Calculated properties

formula; symmetry; theory; density [g/cm³]; cohesive energy [eV/atom]; states at Fermi level [per eV per atom]
cubic Sc₃HgO; Pm3̄m; DFT (r2SCAN); 6.87; 4.71; 0.44